Simulation summary

When a surface Ga atom (bonded to 4 O, and to N of the adsorbate; 0.9 Å below the adsorbate-free surface's top heavy atom) beside intact adsorbed SiH(NMe2)3 on non-crystalline InGaZnO₄ carrying 6.9 OH per nm² of surface (at a coverage of 0.86/nm²) is calculated with PBEsol ΔSCF on r2SCAN+rVV10 geometries (remark: its lab check passed, but had no case like this; one small patch, and a learned potential made the glass; the surface is metastable, as it has a lower form; at best metastable, as a reacted form is lower), the gallium 2p3/2 core-electron binding energy shift (ΔCEBE) from the same level in the substrate is 0.20 eV.
We ran RPBE//rev-vdW-DF2 on the reaction TaNCl* → TaN* + Cl* on N-terminated ε-TaN(10-11) and found that its activation energy from the adsorbed reactant is 0.61 eV.